crystal  symmetry  system  method  remark  result
zinc blende boron nitride  -  vacancy-silicon pair (Va_N–Si_B), charge +1, spin 1/2, about Cs symmetry, nucleus: N with 4 B at 1.55 to 1.57 Å, 1.55 Å from the atom with the most spin, mean of 2 alike  DFT-HSE06  -  ¹⁴N Fermi contact hyperfine constant 7.21 MHz; ¹⁴N anisotropic hyperfine constant b (A∥ = a + 2b) 1.41 MHz; ¹⁴N nuclear quadrupole coupling constant 0.39 MHz; asymmetry parameter η 0.86; Voronoi atomic spin population ρ 0.021 electrons; net s-electron spin within the atom's projector augmented-wave sphere 0.002 electrons
hexagonal gallium(III) nitride  -  tin-iron pair (Sn_Ga–Fe_Ga), charge +1, spin 5/2, about Cs symmetry, nucleus: N with 3 Ga at 1.95 Å and 1 Fe at 1.96 Å, 1.96 Å from the atom with the most spin, mean of 2 alike  DD-PBE0 on HSE06 geometries  -  ¹⁴N Fermi contact hyperfine constant 4.59 MHz; ¹⁴N anisotropic hyperfine constant b (A∥ = a + 2b) 1.00 MHz; ¹⁴N nuclear quadrupole coupling constant -0.73 MHz; Voronoi atomic spin population ρ 0.178 electrons
w-aluminum nitride  -  titanium-silicon pair (Ti_Al–Si_Al), charge +1, spin 1/2, about C1 symmetry, nucleus: N with 3 Al at 1.87 to 1.88 Å and 1 Ti at 2.06 Å, 2.06 Å from the atom with the most spin  DD-PBE0 on HSE06 geometries  -  ¹⁴N Fermi contact hyperfine constant -2.94 MHz; ¹⁴N anisotropic hyperfine constant b (A∥ = a + 2b) 1.26 MHz; ¹⁴N nuclear quadrupole coupling constant 0.42 MHz; Voronoi atomic spin population ρ 0.027 electrons
β-Si3N4  P63/m  Rh on Si's site, charge -2, spin 3/2, about Cs symmetry, nucleus: N with 2 Si at 1.64 Å and 1 Rh at 2.04 Å, 2.04 Å from the atom with the most spin, mean of 2 alike  PBEsol on HSE06 geometries  -  ¹⁴N Fermi contact hyperfine constant 5.03 MHz; ¹⁴N anisotropic hyperfine constant b (A∥ = a + 2b) 1.57 MHz; ¹⁴N nuclear quadrupole coupling constant -1.43 MHz; Voronoi atomic spin population ρ 0.159 electrons
sinoite (disilicon dinitride oxide)  -  phosphorus-boron pair (P_Si–B_Si), charge -1, spin 1/2, about C1 symmetry, nucleus: N with 1 B at 1.59 Å, 1 P at 1.68 Å and 1 Si at 1.74 Å, 1.68 Å from the atom with the most spin  DD-PBE0 on HSE06 geometries  this charge is never the stable one  ¹⁴N Fermi contact hyperfine constant 82.4 MHz; ¹⁴N anisotropic hyperfine constant b (A∥ = a + 2b) 5.77 MHz; ¹⁴N nuclear quadrupole coupling constant -2.24 MHz; Voronoi atomic spin population ρ 0.120 electrons